rhombohedral MgPb3SnS5 (R3m) was studied in GGA-PBEsol, where its heat of formation equals -0.69 eV atom⁻¹.

PdSi2 (Fm-3m) was studied in GGA-PBEsol, where its heat of formation equals -0.29 eV atom⁻¹.

Within GGA-PBEsol, trigonal Y3PdZn2 (P-3m1) is found to have a heat of formation of -0.53 eV atom⁻¹.

Within r²SCAN, Sn5Ge4C3 (Cm) is found to have a heat of formation of 0.52 eV atom⁻¹.

LaRhBiO6 (P312) was studied in r²SCAN, where its heat of formation equals -1.72 eV atom⁻¹.

rhombohedral MgInAlO4 (R3m) was studied in GGA-PBEsol, where its heat of formation equals -2.46 eV atom⁻¹.

Within GGA-PBEsol, orthorhombic W4Si7Ge (Imm2) is found to have a heat of formation of -0.39 eV atom⁻¹.

cubic LiAgTe (F-43m) was studied in DFT-LDA, where its heat of formation equals -0.55 eV atom⁻¹.

trigonal CsAlBiH (P3m1) was studied in r2SCAN+D3(BJ)-ATM, where its heat of formation equals -0.38 eV atom⁻¹.

monoclinic Na3RbAg2Bi2 (Pm) was studied in r2SCAN+rVV10 (remark: doubtful: it includes the strain energy of another functional's geometry), where its heat of formation equals -0.31 eV atom⁻¹.

Within PET-OMAD-S (machine-learned potential), tetragonal Cs2HgGeSe4 (I-42m) is found to have a heat of formation of -0.71 eV atom⁻¹.

Within GGA-PBEsol, tetragonal Y2PtAg (P4/mmm) is found to have a heat of formation of -0.77 eV atom⁻¹.

Sr2Ag2S2Se (C2/m) was studied in r²SCAN, where its heat of formation equals -1.42 eV atom⁻¹.

Within optB88-vdW, orthorhombic MgCd2Ti3Ru3Ir3 (Imm2) (remark: doubtful: it includes the strain energy of another functional's geometry) is found to have a heat of formation of -0.40 eV atom⁻¹.

Pb2Zn2S3Se (P3m1) was studied in HSE, where its heat of formation equals -0.60 eV atom⁻¹.

tetragonal Ba5Ga (P4/mmm) was studied in HSE (remark: doubtful: it includes the strain energy of another functional's geometry), where its heat of formation equals -0.10 eV atom⁻¹.

Within GAM, trigonal GeRu2O6 (P-31m) is found to have a heat of formation of -0.78 eV atom⁻¹.

Sc2SiTe (R3m) was studied in DFT-LDA, where its heat of formation equals -0.95 eV atom⁻¹.

Within r²SCAN, tetragonal CaLa2InN (P4/mmm) is found to have a heat of formation of -1.01 eV atom⁻¹.

Within optB88-vdW, orthorhombic W2IrAg (Pmmm) is found to have a heat of formation of 0.24 eV atom⁻¹.

Within HSE, BaSrAuGe (R3m) is found to have a heat of formation of -0.59 eV atom⁻¹.

Within r²SCAN, orthorhombic Ti3Sn (Cmcm) is found to have a heat of formation of -0.34 eV atom⁻¹.

Within AM05, orthorhombic RuCu (Amm2) is found to have a heat of formation of 0.29 eV atom⁻¹.

monoclinic HfVSi2O7 (C2) was studied in BEEF-vdW, where its heat of formation equals -2.82 eV atom⁻¹.